Simulation summary

## TiSi3O8 [R-3m, #166], R3m configuration, 12% heteroatomic pairs
PBE0 results
remark: doubtful: it includes the strain energy of another functional's geometry
energy per atom referenced to the R3m-ordered phase with 50% unlike pairs: 16.86 meV/atom